Q: What does DFT (r2SCAN) give for the (101) surface of Cd₂OS (space group No. 122) (top layer half a plane of Cd, then S)?
A: The E_surf is 0.67 J m⁻².

Task: estimate the DFT (r2SCAN) result for the (101̄0) surface of Al₃RhLa₂ (space group No. 194) (top layer 2 La, then Al).
Answer: E_surf 1.03 J m⁻²

Q: What does DFT (r2SCAN) give for the (112̄0) surface of SrGeTeO₆ (space group No. 149) (top layer 2 O, then O)?
A: The E_surf is 1.26 J m⁻².

Q: What does DFT (r2SCAN) give for the (210) surface of rubidium tetrafluoroborate (RbBF₄) (space group No. 62) (top layer F, then F and RbBF₂)?
A: The E_surf is 0.15 J m⁻².

Task: estimate the DFT (r2SCAN) result for the (111) surface of lithium orthogermanate (Li₄GeO₄) (space group No. 63) (top layer O, then Li and 2 Li).
Answer: E_surf 0.95 J m⁻²

Q: What does DFT (r2SCAN) give for the (0001) surface of Cu₂YLaSi₂ (space group No. 164) (top layer half a plane of La, then CuSi)?
A: The E_surf is 1.45 J m⁻².

Q: What does DFT (r2SCAN) give for the (100) surface of Al₄BaSb₂O₁₂ (space group No. 87) (top layer 3 O, then Al₄Sb₂O₆)?
A: The E_surf is 1.48 J m⁻².

Q: What does DFT (r2SCAN) give for the (100) surface of NbTiN₂ (space group No. 123) (top layer half a plane of NbN, then TiN)?
A: The E_surf is 1.92 J m⁻².